At the hybrid DFT (HSE06) level, Ga on Si's site next to Ge on Si's site in α-quartz SiO2 (space group P3221) (charge +1, spin 1, about C1 symmetry, nucleus: O with 2 Si at 1.59 to 1.64 Å, 4.88 Å from the atom with the most spin) shows a ¹⁷O isotropic hyperfine coupling constant of -1.61 MHz, a ¹⁷O dipolar hyperfine coupling T (A∥ = a_iso + 2T) of -6.48 MHz, a ¹⁷O quadrupole coupling constant of -4.96 MHz, a nuclear quadrupole coupling asymmetry η of 0.45, an integrated spin magnetization in the atom's Voronoi volume of 0.070 electrons and a local s-channel spin population (PAW-sphere projection) of 0.001 electrons.
At the PBEsol on HSE06 geometries level, an indium–silicon defect pair (In_Hf–Si_Hf) in monoclinic HfO2 (space group #14) (charge 0, spin 1/2, about C1 symmetry, nucleus: O with 1 Si at 1.83 Å and 2 Hf at 2.11 Å, 2.48 Å from the atom with the most spin) (remark: a lower, rearranged state exists) shows a ¹⁷O isotropic hyperfine coupling constant of -2.58 MHz, a ¹⁷O dipolar hyperfine coupling T (A∥ = a_iso + 2T) of -4.83 MHz, a ¹⁷O quadrupole coupling constant of -2.55 MHz and an integrated spin magnetization in the atom's Voronoi volume of 0.029 electrons.